Computed values

Crystal	Symmetry	System	Method	Remark	Result
Sr3SSe2(0 1 0)	Immm, No. 71	slab thickness = 12.3 Å	v2-sregTM	-	ionisation energy 4.7 eV
RuAgBi2O6	R3	neutral F interstitial, 30-atom cell	r2SCAN	-	calculated ε(lowest unoccupied) − ε(highest occupied) 0.000 eV
SrNi2F6 (strontium nickel fluoride)	P-31m, No. 162	(11-20)-oriented surface, slab thickness = 10.4 Å	HSE06	-	electron affinity χ 2.8 eV
Pd2InF8 (palladium indium fluoride)	C2/m, No. 12	Cl substitutional on F (site 3 of 3), 1 of 24 replaced	r2SCAN	-	cell parameter a 9.165 Å; cell length b 6.935 Å; c-axis lattice parameter 4.954 Å; mean dopant-site bond length (CN = 2) 2.339 Å; volumetric strain based on volume per atom 4.199 %
PtAgBi6 intermetallic	R-3, No. 148	-	PBEsol	-	volume 28 A^3/atom
V	Im-3m	Gd substituting for V, 1 in 32	r2SCAN	doubtful: the cells may be in different spin or electronic states, so their differences needn't come from the stated change	substitution energy E_sub 2.1 eV
Ag2AlF5 (silver aluminum fluoride)	I4mm, No. 107	-	rev-vdW-DF2	-	calculated density 4.689 g cm⁻³; average nearest-neighbor distance ⟨d_NN⟩ 1.923 Å; mean separation ⟨d⟩ between silver and its 4 closest neighbors 2.390 Å
Al2B2P3As	P3m1	(11-20) surface, 8.8 Å film	PBEsol+D3	-	calculated energy band gap 0.8 eV